Computed values

Compound & Space group & System & Method & Remark & Result \\
\hline
Pt$_2$NiCu$_5$ & Pmmm & V$_{\mathrm{Cu}}^{0}$ defect (site 4 of 4), vs. pure elements, 32 atoms/cell & r2SCAN+SOC & doubtful: it includes the strain energy of another functional's geometry & formation enthalpy 1.34 eV \\
BaSrCdAs$_2$ (110) surface & Cmc2$_1$ & 8.7 Å slab & MS-PBEl & - & ionization potential 2.77 eV \\
CaPt$_4$Si$_2$ & P4$_2$/mnm & - & r2SCAN+rVV10 & - & D(E) averaged from about 0.4 eV below to about 0.4 eV above E$_F$ 0.401 states/eV per atom \\
CaRuCuSi$_2$ & I-4m2 & - & PET-MAD-S 1.6 (machine-learned potential) & - & G$_H$ 54.27 GPa; VRH-averaged elastic modulus E 139.5 GPa; second-order elastic constant C$_{11}$ 179.0 GPa; second-order elastic constant C$_{12}$ 63.01 GPa; second-order elastic constant C$_{13}$ 86.10 GPa; second-order elastic constant C$_{33}$ 147.3 GPa \\